[PBE0-D3(BJ)//ωB97X-D3(BJ)] product complex of the vapor-phase ligand redistribution RhHCl2 + BH3 → RhH2Cl + BH2Cl, triplet state (remark: not checked against measurements): relative enthalpy at 298 K (vs. separated reactants) = -141.9 kJ mol⁻¹
[RPBE on r²SCAN geometries] WSi2 [I4/mmm], rhodium diffusing by the vacancy mechanism, substitutional on the W site, paired with a W vacancy, chemical potentials limited by the elemental phases or spontaneous vacancy formation, competing compounds neglected (remark: the same calculation in r2SCAN missed its lab check; may not be converged with the cell's size; an upper bound; diffusion in real samples may be far faster): diffusion activation energy at the equilibrium vacancy concentration under W-rich conditions = 8.91 eV, diffusion activation energy at the equilibrium vacancy concentration under Si-rich conditions = 8.00 eV
[r²SCAN on HSE06 geometries] rutile SnO2 [P42/mnm], Nb on Sn's site next to Zn on Sn's site, charge 0, spin 1/2, about Cs symmetry, nucleus: O with 2 Sn at 2.14 to 2.17 Å and 1 Zn at 2.27 Å, with the most spin: electric quadrupole interaction constant eQV_zz/h of O-17 = -11.4 MHz, net spin within the atom's Voronoi cell = 0.798 electrons
[HISS] threefold-coordinated Ge with two Si and one Ge neighbours and an unpaired dangling bond, near SiO2 on relaxed Si0.5Ge0.5(001), 0.5 Å into the Si0.5Ge0.5 from interface 2, total charge 0, reaction: Ge-H → bare Ge + H on a nearby anion (remark: one path at one site in one model; the same calculation in HSE06 missed its lab check): forward reaction barrier = 2.11 eV, reverse barrier = 0.07 eV, total-energy change from initial to final state = 2.04 eV
[DFT-PBEsol] CoAl [Pm-3m], random distribution of interstitial oxygen, c = 6.1/100 per lattice site, FM starting guess (remark: the interstitials may not be on their most stable site; not fully relaxed): magnetic moment magnitude averaged over atoms = 0.01 μB, highest absolute value of the atom-resolved magnetic moments m_i = 0.40 μB
[r²SCAN on HSE06 geometries] m-HfO2, lutetium atom occupying a hafnium lattice site, charge 0, spin 1/2, about C1 symmetry, nucleus: O with 2 Hf at 2.01 to 2.03 Å and 1 Lu at 2.24 Å, 2.85 Å from the atom with the most spin (remark: a lower, rearranged state exists; in a test radical the isotropic part was over 25% off the all-electron value): isotropic hyperfine interaction with the oxygen-17 nucleus = -5.78 MHz, anisotropic part b of the ¹⁷O hyperfine interaction (A∥ = a_iso + 2b) = -7.30 MHz
[r²SCAN+rVV10] a 3-atom Mo cluster on bare hexagonal La2O3(0001), lowest heaped or upright form: smallest Mo-Mo separation within the cluster = 2.21 Å, shortest distance to a surface O atom = 2.13 Å, cluster net charge from Bader analysis = 0.31 e, μ_spin(cluster), Hirshfeld = 0.2 μB, adhesion energy of the cluster to the support, without cluster relaxation energy (positive = attractive) = 3.08 eV
[DD-r²SCAN] alpha-quartz SiO2, magnesium-lithium pair (Mg_Si–Li_i), overall spin moment 1 μB when the defect charge is +2, 2 μB when it is +1, metastable arrangement when it is +1 (remark: it has rearranged away from the named sites; the same atoms are lower as another defect; a lower electronic state was found; one vibration describes it poorly; the carrier changes its orbital on the way; from an extrapolated curve; such barriers missed their lab check, and real ones can be far lower): electron capture barrier E_b (classical, CCD, initial charge state q = +2) = 0.66 eV, classical h⁺ capture barrier (CCD curve crossing, q_initial = +1) = 1.17 eV
[RPBE on r²SCAN geometries] indium in place of an titanium atom in amorphous Ti42Si8N50, arithmetic mean over sites (remark: not checked against measurements; a learned potential made the glass; sites were chosen for an easy hop of the host's atom): ΔE‡ for the hop into a neighboring Ti vacancy = 0.46 eV
[DFT-r2SCAN] Cu [Fm-3m], (100) cleavage through a layer of substitutional Ni on Cu sites, Ni areal density 3.92 nm⁻², i.e. 1 per 4 in-plane primitive cells, uncharged cell, interlayer spacing 1.79 Å at the cut (remark: not checked against measurements): change in the work of rigid separation from the pure host value, per nickel atom = 0.40 eV, maximum traction under rigid separation = 25.4 GPa, relative change in maximum cleavage stress compared with the pristine crystal = 7.9 %
[DFT-PBEsol] isolated Ti adatom on Rh(110) (remark: the adatom is metastable, as it's lower once it enters or rearranges the surface): ΔE for adatom–surface atom exchange = -0.278 eV
[transition-state theory with Eckart tunneling on PW6B95-D3(BJ)//ωB97X-D3(BJ)] vapor-phase oxidative addition (OA) step RhCl3 + H2O → RhH(OH)Cl3 (remark: the same calculation in ωB97M-V missed its lab check on rates; a ground state's spin is unsure; needs a change of spin, so may be far slower; may be far slower at low pressure; a path in another spin may be far faster): common logarithm of the limiting high-pressure second-order rate constant in cm³/(molecule·s) at 100 °C via the triplet pathway = -30.9, common logarithm of the limiting high-pressure second-order rate constant in cm³/(molecule·s) at 200 °C via the triplet pathway = -27.0, common logarithm of the limiting high-pressure second-order rate constant in cm³/(molecule·s) at 300 °C via the triplet pathway = -24.5, common logarithm of the limiting high-pressure second-order rate constant in cm³/(molecule·s) at 400 °C via the triplet pathway = -22.6
[rev-vdW-DF2 on r²SCAN+rVV10 geometries] one Nb atom on free-standing monolayer 1H-WSe2 with O in place of one Se of the upper face (remark: the same calculation in r2SCAN+rVV10 missed its lab check; the highest hop lies on one face, not in the crossing): saddle-point energy for passing through, measured from the free-atom limit = -1.82 eV, energy relative to an adatom on the pristine sheet at the transition state for passing through = 0.16 eV
[ωB97M-V/SMD//B3LYP-D4] Si–O bond cleavage by aqueous HF2⁻ in the low-k organosilicate cluster model Si(CH3)F2-OSiH3, 3 additional explicit water molecules, 1 M etchant, associative mechanism (remark: this method missed its lab check; the vibrations don't confirm a saddle): effective activation Gibbs energy at 25 °C (maximum rise above the lowest preceding minimum, reactants included) = 49.1 kJ mol⁻¹, common logarithm of the transition-state theory (TST) rate per bond per second in 1 molar etchant at 25 °C = 4.2, log10 of the bimolecular Eyring rate constant per bond (L mol⁻¹ s⁻¹, 25 °C, dilute limit) = 4.2
[r²SCAN+rVV10] dangling bond on a Si atom back-bonded to two Si atoms and one O atom near the HfO2/SiO2/Si(001) interface (model 2), 0.5 Å into the Si from interface 1, the upper (001) face of Si against SiO2, total charge 0, reaction: Si• + H2 → Si-H + H (remark: one path at one site in one model; the same calculation in HSE06 missed its lab check): ΔE(∞), reactants and products each at infinite separation = 0.99 eV
[DFT-r2SCAN] amorphous In-Ga-Zn oxide (In:Ga:Zn = 2:1:3), O atom (bonded to 3 In and 1 Zn at 2.07 to 2.36 Å), defect-free, quenched sample 3 (remark: such values missed their lab check; a learned potential made the glass): ¹⁷O quadrupole coupling constant (C_Q) = 2.65 MHz, asymmetry η_Q of the quadrupole coupling tensor = 0.56